{"formula": "amorphous mixed oxide of indium, gallium and zinc in the atomic proportions 1:3:2", "case": "Ga atom (bonded to 5 O at 1.85 to 2.03 Å), defect-free, quenched sample 7", "xc": "HSE06 on r²SCAN geometries", "remark": "such values missed their lab check; a learned potential made the glass", "C_Q(⁷¹Ga) [MHz]": 5.4}
{"formula": "monoclinic (P21/c) Hf0.5Zr0.5O2", "case": "stress-free, one quasi-random Hf16Zr16O64 cell", "xc": "DFT (LDA)", "remark": "not checked against measurements", "relative energy with respect to the ferroelectric Pca2_1 phase [meV per formula unit]": -44.2}
{"formula": "α-cristobalite SiO2(101) with 4.9 single silanols per nm²", "case": "reaction O-H* + SiH(NMe2)3 → O-Si(NMe2)3* + H2 (first ligand exchange), 1.63 nm² cell", "xc": "transition-state theory on r²SCAN+rVV10", "remark": "this method missed its lab check on barriers", "log10[k(100 °C)/s⁻¹], starting from the adsorbed state": -9.9, "log10[k(200 °C)/s⁻¹], starting from the adsorbed state": -5.0, "log10[k(300 °C)/s⁻¹], starting from the adsorbed state": -1.8, "log10[k(400 °C)/s⁻¹], starting from the adsorbed state": 0.4}
{"formula": "gaseous Rh(OMe)3", "case": "name: trimethoxorhodium", "xc": "binary-encounter-Bethe (BEB) theory on Hartree-Fock orbitals with an ωB97M-V threshold", "remark": "not checked against measurements; Hartree-Fock's electronic state may differ from DFT's", "maximum total electron ionization cross section σ_max [Å²]": 17.2, "peak position of the electron-impact ionization cross section [eV]": 88}
{"formula": "gas-phase reaction SiMe3(NMe2) + NH3 → SiMe3(NH2) + HNMe2", "xc": "PBE0-D3(BJ)", "imaginary frequency of the transition state (absolute value) [cm-1]": 996, "internuclear distance of the partially broken N-H bond in the activated complex [Å]": 1.380, "internuclear distance of the partially broken Si-N bond in the activated complex [Å]": 1.931, "transition-state N-H bond length (bond being formed) [Å]": 1.193, "transition-state Si-N bond length (bond being formed) [Å]": 2.108}
{"formula": "hydrolysis of the Mo–O bond in the MoO₃ cluster model MoO₂(OH)-OMoO₂OH by H2O in aqueous solution", "case": "3 further explicit waters, in pure water, hydrolysis", "xc": "PBE0-D3(BJ)/SMD//B3LYP-D4", "remark": "this method missed its lab check; includes the metal's uptake of water; the metal may hold too few waters; forms with a further bridge, which can be much lower, were left out", "G_rel of the reactant complex (RC) at 25 °C, with the infinitely separated reactants set to zero [kJ mol⁻¹]": -15.2, "relative free energy of the product complex (PC) at 25 °C, with the sum of the isolated reactants set to zero [kJ mol⁻¹]": 6.1}
{"formula": "MoP₂", "sg": "Cmc2₁, orthorhombic", "case": "r2SCAN structure, axes a < c < b", "xc": "r²SCAN + SOC", "Sharvin conductance per unit area through the (111) plane [×10¹⁵ S/m²]": 0.166}
{"formula": "the gas-phase dissociative electron attachment e⁻ + InMeCl2 → InCl2⁻ + CH3", "xc": "CCSD(T)//ωB97X-D3(BJ)", "remark": "not checked against measurements", "thermochemical threshold at 0 K [eV]": -0.66}
{"formula": "aqueous cleavage of the Hf-O bond of Hf(OH)3-OTi(OH)3 (a cluster model of doped or mixed HfO2) by water", "case": "3 further explicit waters, in pure water, hydrolysis", "xc": "ωB97M-V/C-PCM//B3LYP-D4", "remark": "this method missed its lab check; the change with temperature is unreliable; the metal has fewer neighbors than in many solids, so may react far more easily than its film; the metal may hold too few waters; ωB97M-V's barriers on metals are below measured ones; forms with a further bridge, which can be much lower, were left out", "log10 of the per-bond transition state theory rate in s⁻¹ at 80 °C in pure H2O": -1.1, "log10 of the per-bond transition state theory rate in s⁻¹ at 160 °C in pure H2O": 1.2}
{"formula": "O atom adsorbed on bare RuO₂(110)", "case": "coverage 0.85 per nm²", "xc": "RPBE", "remark": "may include a change of the slab's magnetic state; the slab's magnetism is unchecked", "length of the shortest adsorbate-to-surface O-Ru bond [Å]": 1.71}
{"formula": "amorphous In-Zn oxide (In:Zn = 1:3)", "case": "Zn atom (bonded to 4 O; 3.27 Å from the defect) at an O vacancy holding one H (charge -1; as H on metal; the missing O was bonded to 1 In and 3 Zn; nearest metals In at 1.4 Å, Zn at 1.8 Å, Zn at 2.1 Å, Zn at 2.7 Å and Zn at 3.3 Å)", "xc": "LAK on r²SCAN geometries", "remark": "such values missed their lab check; a learned potential made the glass; it may ionize in a larger cell; metals trap two of the electrons, and in HSE06 such forms are almost never as stable as charge +1", "⁶⁷Zn quadrupole coupling constant (C_Q) [MHz]": 20.0}
{"formula": "4H-SiC (P63mc) with Bi on 2.78% of the C sites (1.3×10²¹ cm⁻³)", "case": "periodic array of neutral dopants, site beside 4 Si (hexagonal), at the undoped r2SCAN lattice, site symmetry 3m, no spin-orbit coupling", "xc": "DFT (r2SCAN)", "remark": "not checked against measurements; another form is close in energy, and other methods may prefer it; the valence band edge is ill-defined", "theoretical mean energy of the majority-spin Bi p level in the gap (above the valence band edge) [eV]": 0.28, "theoretical bottom of the majority-spin Bi p level in the gap (above the valence band edge) [eV]": -0.35, "theoretical top of the majority-spin Bi p level in the gap (above the valence band edge) [eV]": 0.92, "occupancy of the majority-spin Bi p level in the band gap [%]": 100, "share on Bi of the majority-spin Bi p level in the gap [%]": 29}
{"formula": "W", "sg": "Im3̄m, cubic", "case": "selenium on a tungsten site at a coherent twin boundary (CTB) on (112)", "xc": "PBEsol on r²SCAN geometries", "remark": "not checked against measurements", "ΔE_seg (site adjacent to the fault plane, nearest position, negative = segregation favored) [eV]": -0.170, "minimum segregation energy among sites near the fault, negative if attractive [eV]": -0.519}
{"formula": "the gas-phase dissociation CoCl2(OMe2) → CoCl(OMe2) + Cl", "xc": "PBE0-D3(BJ)//ωB97X-D3(BJ)", "remark": "not checked against measurements", "bond dissociation energy D_0 [eV]": 3.87}
{"formula": "free pair of neutral aluminum and chromium atoms", "case": "lowest electronic state found", "xc": "scalar-relativistic r²SCAN", "highest occupied orbital eigenvalue εH at 1 Å [eV]": -3.37, "highest occupied orbital eigenvalue εH at 1.1 Å [eV]": -3.46, "highest occupied orbital eigenvalue εH at 1.2 Å [eV]": -3.63, "highest occupied orbital eigenvalue εH at 1.3 Å [eV]": -3.93, "highest occupied orbital eigenvalue εH at 1.4 Å [eV]": -3.76, "highest occupied orbital eigenvalue εH at 1.5 Å [eV]": -3.64}
{"formula": "a-Ga-Zn-O (cation ratio Ga:Zn = 1:1)", "case": "Zn atom (with a share of the trapped electrons; neighbours O at 1.96, 2.01 and 2.21 Å; nearest metal Ga at 2.38 Å; 1.82 Å from the defect) at an O vacancy holding one H (charge -1; as H on metal; the missing O was bonded to 2 Ga and 2 Zn; nearest metals Ga at 1.3 Å, Zn at 1.8 Å, Zn at 2.1 Å, Zn at 3.2 Å and Zn at 3.4 Å)", "xc": "HSE06 on r²SCAN geometries", "remark": "such values missed their lab check; a learned potential made the glass; metals trap two of the electrons, and in HSE06 such forms are almost never as stable as charge +1", "⁶⁷Zn quadrupole coupling constant (C_Q) [MHz]": 22.2, "EFG asymmetry parameter η": 0.74}